First-principles data

formula	symmetry	system	theory	density of states within about 0.2 eV of the Fermi level [states/eV per atom]
Y6PtZn5	Cmmm	(010) facet, 7.4 Å thick film	PBEsol	0.948